First-principles data

| Crystal | Case | Method | Remark | r(Cl–La) for the newly formed bond, product [Å] |
|---|---|---|---|---|
| LaF3 (0001) | ligand transfer F* + SiCl2(CH3)2 → Cl* + SiFCl(CH3)2, which hands Cl to a top La atom (originally bonded to 9 F), A = 1.33 nm² per surface cell | r2SCAN+rVV10 | other bonds change too | 3.12 |